Computed values

a near-interface V_Si at the polar faces of 4H-SiC under nitrided SiO2 (1.3 Å into the 4H-SiC from interface 2, the C face, (000-1), of 4H-SiC against nitrided SiO2, at a site bonded to 2 C + 2 N) was studied in r²SCAN (remark: one site in one model; a metastable level in HSE06; the defect moves or rebonds away from this site; includes a wider rearrangement of the stack; not converged with the cell's size; the same calculation in HSE06 missed its lab check), where its position of the +2/+1 charge transition level relative to the valence-band maximum of 4H-SiC equals 1.23 eV and its position of the +1/0 charge transition level relative to the valence-band maximum of 4H-SiC equals 0.96 eV.